diamond-cubic Ge in Fd-3m, N on Ge's site, at the measured lattice, charge 0, spin 1/2, about C3v symmetry, nucleus: Ge with 1 N at 2.10 Å and 3 Ge at 2.50 Å, 3.44 Å from the atom with the most spin; PBEsol on HSE06 geometries (remark: probably depends on the cell's size; sensitive to the k-mesh; rough, as it's sensitive to the k-mesh; the isotropic part lacks core polarization); isotropic ⁷³Ge hyperfine coupling a: 0.74 MHz; axial ⁷³Ge hyperfine coupling b (A∥ = a + 2b): -1.70 MHz
gas-phase dissociation Si(OH)(OtBu)2 → Si(OH)(OtBu) + OtBu; r2SCAN-D4//ωB97X-D3(BJ) (remark: not checked against measurements); bond dissociation energy at 0 K: 3.04 eV
gaseous AlH3, name: aluminium trihydride; binary-encounter-Bethe (BEB) theory on Hartree-Fock orbitals with an ωB97M-V threshold (remark: not checked against measurements); total electron-impact ionization cross section at 100 eV: 4.24 Å²; total electron-impact ionization cross section at 200 eV: 3.03 Å²; total electron-impact ionization cross section at 500 eV: 1.64 Å²; total electron-impact ionization cross section at 1000 eV: 0.959 Å²
elementary step SiH2F* → SiHF* + H* on the Si-terminated (011) surface of MnP-type RhSi (axes b < a < c); rev-vdW-DF2 (remark: not checked against measurements); reaction energy (each species adsorbed separately): -0.17 eV
slab model of the monoclinic Hf0.5Zr0.5O2 (-101) surface (P21/c, free-standing, 4 cation layers), Hf and Zr in alternate planes, bare; LDA on r2SCAN+rVV10 geometries (remark: not checked against measurements; the film left that phase as it relaxed, and what it became depends on the search); excess energy per surface area (mean of both faces, relative to the crystal): 1.471 J/m²; energy relative to the bulk monoclinic (P21/c) phase: 804.4 meV per cation; magnitude of the difference between its faces' vacuum levels: 0.00 eV
elementary step SiF2I2* + * → SiFI2* + F* on CoSi2(111) with Si termination; r2SCAN+rVV10//rev-vdW-DF2 (remark: the same calculation in rev-vdW-DF2 missed its lab check; the path may rise further; only an estimate, as no saddle converged); activation barrier from the adsorbed reactant: 0.97 eV; energy of the transition state relative to the gas-phase reactant: 0.47 eV
CaCu5-type LaCu5 in P6/mmm; r2SCAN + Boltzmann transport (remark: this method missed its lab check; the phonons aren't converged); phonon-limited resistivity at 295 K (along a): 32.9 μΩ cm; phonon-limited resistivity at 295 K (along c): 14.9 μΩ cm; phonon-limited resistivity at 295 K (averaged over directions): 23.5 μΩ cm
Ir(111) (clean surface), Ga atom (in C2H6Ga; bonded to 2 C, and to 3 Ir of the surface) of the adsorbed product of the step GaMe3 → GaMe2* + Me*, coverage 0.98 per nm²; r2SCAN+rVV10 (remark: the product may have lower forms); bond length Ga-C: 1.99 Å; shortest bond length Ga-Ir (to the surface): 2.65 Å; longest bond length Ga-Ir (to the surface): 2.67 Å; height above the adsorbate-free surface's top heavy atom: 2.2 Å
aqueous conversion of [Hf(C3H6NO2)(OH)3(H2O)] (distorted octahedral, singlet, ligand bound by 1 amine N and 1 carboxyl O) to [Hf(C3H7NO2)(OH)4] (trigonal bipyramidal, singlet, ligand bound by 1 carboxyl O, protonated at amine N), balanced by liquid water; ligand, in any protonation state: β-alaninate; ωB97M-V/SMD//B3LYP-D4 with no outer waters (remark: not checked against measurements); standard Gibbs energy change at 25 °C: 23.6 kJ/mol
pseudomorphic Re overlayer on Cu(111), 1 monolayer; r2SCAN+rVV10; work function: 5.78 eV; shortest distance from the first layer to substrate Cu: 2.66 Å; Bader charge per atom of the first layer: -0.02 e; magnitude of the top layer's Hirshfeld spin moment per atom: 0.00 μB; top layer's d-band centre relative to the Fermi level: -1.17 eV
beta-trisilicon tetranitride, point defect As_i, charge +2, 1 unpaired electron, no free-carrier scattering, 1e20 defects/cm³, 300 K, relaxation-time approximation; HSE06 (partly with r2SCAN force constants) + T-matrix and Boltzmann transport (remark: the same calculation in r2SCAN missed its lab check on dopants that give free carriers; the defect's scattering is probably a little low; leaves out scattering by the defect's spin or reorientation; this method makes the pure crystal's conductivity far too high; rough, as an atom is too loosely held to be harmonic); phonon frequency (below which 50% of the heat is carried): 4.5 THz; phonon mean free path (below which 50% of the heat is carried): 230 nm
bare Cu(100), ordered monolayer of the phosphonic acid C10H6F17O3P (R-PO(OH)2 → RPO3H* + ½ H2, R = 1H,1H,2H,2H-perfluorodecyl), 2.25 molecules per nm², 1 per cell; optB88-vdW on rev-vdW-DF2 geometries (remark: not checked against measurements; noisy by about 0.05 eV); work function of the uncoated surface: 4.85 eV
near-interface Si dangling bond with three O neighbours in SiO2/Si(001) (model 2), 2.6 Å into the amorphous SiO2 from interface 1, total charge 0, reaction: Si• + NH3 → Si-NH2 + H; r2SCAN+rVV10 (remark: one path at one site in one model; the released atom ends up bonded, not free; an end point may not be fully relaxed; not checked against measurements); energy of the initial state relative to the neutral dangling bond alone and NH3 in the gas: 0.07 eV
alpha-quartz silicon(IV) oxide, C_Si-O_i complex, in its lowest form at each charge; DD-r2SCAN (remark: not checked against measurements); relaxation volume (charge 0): -7.1 Å³; slope of the formation energy with tensile biaxial strain in the (001) plane (charge 0): 48 meV/%; slope of the formation energy with tensile strain under uniaxial stress along [100] (charge 0, minimum over orientations): -23 meV/%; slope of the formation energy with tensile strain under uniaxial stress along [100] (charge 0, maximum over orientations): 58 meV/%
bare Ru(0001) slab, reaction Hf(NMe2)4 → Hf(NMe2)3* + NMe2* (Hf(NMe2)4 = tetrakis(dimethylamido)hafnium) at a full inhibitor layer of hexamethyldisilazane (bound by SiMe3(NHSiMe3) → Si2C6H18N* + ½ H2; 1.9 per nm²), 1.57 nm² cell, gas at 10 Pa; transition-state theory on rev-vdW-DF2//r2SCAN+rVV10 (remark: not checked against measurements; an unconfirmed saddle; the inhibitors move aside, over an unknown barrier; the product can fall back, so it assumes a further step that takes 1 s; with estimated vibrations); log10 of the net rate per site in s⁻¹, ignoring competing reactions (150 °C): -22.3; log10 of the net rate per site in s⁻¹, ignoring competing reactions (250 °C): -21.9; log10 of the net rate per site in s⁻¹, ignoring competing reactions (350 °C): -21.6
IrO2 in P42/mnm, interstitial F, under 1 bar each of HF and H2, if no compound forms; PBEsol on rescaled r2SCAN geometries (remark: not checked against measurements); log10 of the solubility in F atoms per host atom (100 °C): -66.8; log10 of the solubility in F atoms per host atom (400 °C): -39.2; log10 of the solubility in F atoms per host atom (800 °C): -26.3
clean amorphous Al2O3 surface, surface Al atom (bonded to 4 O; 2.4 Å below the adsorbate-free surface's top heavy atom) beside reacted TiCl4 (split into Cl3Ti (on Al and O) and Cl (on Al)), coverage 0.90 per nm²; r2SCAN on r2SCAN+rVV10 geometries (remark: one small patch, and a learned potential made the glass; other products may be lower); Bader charge of Al (ground state): 2.48 e; Bader charge of Al (with the core hole, counting its charge): 2.94 e
Gd-doped polar orthorhombic ZrO2 (Pca2₁) with Gd on 6.25% of cation sites and charge-compensating vacancies on 1.56% of O sites, (111) film at 0% biaxial strain, one quasi-random Zr30Gd2O63 cell, single domain, axis 1 the long one and 3 along the polarization as counted from fluorite; r2SCAN+rVV10 (remark: not checked against measurements); elastic constant C11: 352 GPa; elastic constant C22: 378 GPa; elastic constant C33: 383 GPa; elastic constant C23: 132 GPa; elastic constant C13: 115 GPa; elastic constant C12: 147 GPa
clean TiN(100), reaction MoO2Cl2 → MoO2Cl* + Cl* at a full inhibitor layer of trimethoxy(phenyl)silane (bound by SiPh(OMe)3 → SiC8H11O2* + CH3O*; 1.1 per nm²), less one molecule per cell,, 1.78 nm² cell, gas at 10 Pa; transition-state theory on rev-vdW-DF2//r2SCAN+rVV10 (remark: not checked against measurements; the product can fall back, so it assumes a further step that takes 1 s; with estimated vibrations); log10 of the net rate per site in s⁻¹, ignoring competing reactions (250 °C): -2.6; log10 of the net rate per site in s⁻¹, ignoring competing reactions (400 °C): -1.8; log10 of the net rate per site in s⁻¹, ignoring competing reactions (550 °C): -1.3
V_O near the SiO2/Si0.5Ge0.5(001) interface, Si0.5Ge0.5 strained to Si, 2.7 Å into the amorphous SiO2 from interface 1, at a site bonded to 2 Si, Fermi level at the VBM of Si0.5Ge0.5, against O2 molecules; r2SCAN (remark: one site in one model; not converged with the cell's size; not checked against measurements); formation energy (charge +2): 9.87 eV
wurtzite gallium mononitride, point defect Cu_Ga, charge 0, spin 1, about Cs symmetry, nucleus: Ga with 4 N at 1.91 to 1.95 Å, 3.22 Å from the atom with the most spin, mean of 2 alike; PBEsol on HSE06 geometries; quadrupole coupling eQVzz/h of ⁶⁹Ga: -6.88 MHz; net spin on the atom (in its Voronoi cell): 0.000 electrons
isolated neutral Ar–Sn atom pair, lowest electronic state found; scalar-relativistic r2SCAN; highest occupied orbital energy (0.6 Å apart): -3.06 eV; highest occupied orbital energy (0.7 Å apart): -3.54 eV; highest occupied orbital energy (0.8 Å apart): -3.60 eV; highest occupied orbital energy (0.9 Å apart): -3.69 eV; highest occupied orbital energy (1 Å apart): -3.76 eV; highest occupied orbital energy (1.1 Å apart): -3.77 eV
gas-phase reaction IrCp(C2Me2)(CO) → IrCp(C2Me2) + CO, C2Me2: 2-butyne; ωB97M(2)//PBE0-D3(BJ) (remark: not checked against measurements); bond dissociation enthalpy at 298 K: 107.0 kJ/mol
amorphous InZnO_x (In/Zn = 1/3), In atom (neighbours O at 2.13, 2.16, 2.22, 2.24, 2.29 and 2.32 Å; nearest metal Zn at 3.01 Å), defect-free, quenched sample 3; HSE06 ΔSCF on r2SCAN geometries (remark: not checked against measurements; a learned potential made the glass); core-level In 3d binding-energy shift (relative to its element's mean in the defect-free film): 0.05 eV